## Mg2ZrIr3 (P-3m1), (0001) surface
r2SCAN results
work function: 4.3 eV

## monocalcium gallate (P21/c, #14)
an optimally tuned hybrid with spin-orbit coupling results
calculated band gap: 6.1 eV

## CaSbF5 (Cmcm, #63)
r²SCAN+rVV10 results
density: 4.51 g/cm³
energy above competing phases: 1 meV/atom
cohesive energy: 4.62 eV/atom

## (100) ordered Zr0.75Ti0.25Zn surface (P4/mmm, #123)
r2SCAN results
surface energy: 2.0 J/m²

## Y2MgGa2 (P4/mbm), compare: mixture
BEEF-vdW against the same mixture relaxed again results
energy in BEEF-vdW above the mixture of its competing phases: 8 meV per atom

## aluminum orthoarsenate (Pbcn, #60)
HSE06 results
calculated least direct gap: 2.76 eV

## SnRhNb (F-43m, #216), hydrogen interstitial defect
the study of a defect (r²SCAN+rVV10, against HSE06's band edges) results
defect's formation energy in mid-gap, under the growth that favours it: 1.09 eV

## Ac3InS6 (Cmc21)
TASK results
calculated band gap: 3.6 eV

## BeAg2SiSe4 (I-4, #82)
HSE06 results
calculated least direct gap: 2.44 eV
calculated band gap with spin-orbit coupling: 2.39 eV

## CaRhBi2 (P4/nmm)
r²SCAN+rVV10, harmonic results
lowest optical phonon at Γ (negative if imaginary) by r2SCAN: 37 cm⁻¹
highest phonon at Γ without the LO shift by r2SCAN: 175 cm⁻¹
lowest phonon among the waves that double the cell (negative if imaginary) by r2SCAN: 23 cm⁻¹
most imaginary phonon (negative, or 0 if there is none) by r2SCAN: 0 cm⁻¹
top of the phonon spectrum by r2SCAN: 179 cm⁻¹
mean phonon frequency by r2SCAN: 109 cm⁻¹

## MoNb7Li24O32 (Cm, #8)
r2SCAN results
density: 4.01 g/cm³
energy above competing phases: 9 meV/atom
cohesive energy: 5.38 eV/atom

## ordered InAs0.25P0.75 (P-43m, #215), hydrogen interstitial defect
the study of a defect (r²SCAN+rVV10, against HSE06's band edges) results
defect's formation energy in mid-gap, under the growth that favours it: 1.47 eV